Computed values

- amorphous SiO2 surface with an OH density of 4.1 nm⁻², reaction O-H* + HBpin → O-B(pin)* + H2 (HBpin = pinacolborane), lateral cell area 1.45 nm², under 10 Pa of gas: transition-state theory on rev-vdW-DF2//r2SCAN+rVV10 (remark: this method missed its lab check on sticking probabilities; one patch of a glass that a learned potential made; the slab has a lower form) log10 of the net rate per site in s⁻¹, ignoring competing reactions (150 °C) -5.0, log10 of the net rate per site in s⁻¹, ignoring competing reactions (250 °C) -4.4, log10 of the net rate per site in s⁻¹, ignoring competing reactions (350 °C) -4.0, log10 of the net rate per site in s⁻¹, ignoring competing reactions (450 °C) -3.7
- pristine Ru(0001), reaction MoF6 → MoF5* + F*, lateral cell area 1.01 nm², under 10 Pa of gas: transition-state theory on r2SCAN+rVV10 (remark: this method missed its lab check on sticking probabilities) log10 of the net rate per site in s⁻¹, ignoring competing reactions (150 °C) 4.2, log10 of the net rate per site in s⁻¹, ignoring competing reactions (250 °C) 4.2, log10 of the net rate per site in s⁻¹, ignoring competing reactions (350 °C) 4.1, log10 of the net rate per site in s⁻¹, ignoring competing reactions (450 °C) 4.0
- amorphous Si3N4 with surface densities of 4.3 NH2 and 4.3 NH per nm², reaction [C5H9O2]* + MoO2Cl2 → Cl* + [C5H9O2]MoO2Cl at a full inhibitor layer of pivalic acid (bound by tBuCOOH + NH2* → C5H9O2* + NH3; 3.4 per nm²), lateral cell area 1.16 nm², under 10 Pa of gas: transition-state theory on rev-vdW-DF2//r2SCAN+rVV10 (remark: not checked against measurements; a higher saddle may lie on the way; an unconfirmed saddle; its edge-sharing tetrahedra may be unusually reactive; one patch of a glass that a learned potential made; the by-product is still bonded; the slab has a lower form; with estimated vibrations) log10 of the net rate per site in s⁻¹, ignoring competing reactions (250 °C) -20.9, log10 of the net rate per site in s⁻¹, ignoring competing reactions (400 °C) -16.3, log10 of the net rate per site in s⁻¹, ignoring competing reactions (550 °C) -13.4